Simulation summary

pristine Co(0001), surface Co atom (bonded to 9 Co, and to Ga of the adsorbate; 0.2 Å above the adsorbate-free surface's top heavy atom; one of 3 alike) beside intact adsorbed GaEt3, coverage 1.19 per nm² by r²SCAN ΔSCF on r²SCAN+rVV10 geometries (remark: its lab check passed, but had no case like this; at best metastable, as a reacted form is lower; about the mean of a spin-split line) => Co 2p3/2 chemical shift referenced to the substrate's own Co 2p3/2 line -0.12 eV, initial-state term of ΔE$_B$(Co 2p3/2) relative to the substrate line -0.17 eV, final-state relaxation term in BE(Co 2p3/2) − BE(substrate Co 2p3/2) 0.05 eV